* PtZn6Ga12 [R-3]: r2SCAN permittivity at 633 nm (ε1) -25, permittivity at 633 nm (ε2) 34